Calculated properties

According to finite-field PBEsol, those unreacted O-H bonds that were held in place (5 per cell) around the step O-H* + SiH3(NiPr2) → O-SiH3* + HNiPr2 on α-cristobalite SiO2(101) with a single-silanol density of 4.9 nm⁻² (1.6 nm² cell) (remark: not checked against measurements; another conformer than in r2SCAN+rVV10; the product may have lower forms; each bond is taken as a local mode) has a combined infrared band strength of their stretches following the step, for polarisation normal to the surface of 38 km/mol.
At the finite-field PBEsol level, those unreacted N-H bonds that were held in place (7 per cell) around the step N-H* + HfCl4 → N-HfCl3* + HCl on amorphous Si3N4 with 4.3 NH2 and 4.3 NH per nm² (1.2 nm² cell) (remark: not checked against measurements; one small patch, and a learned potential made the glass; each bond is taken as a local mode) shows a combined infrared band strength of their stretches prior to the step, for polarisation normal to the surface of 96 km/mol.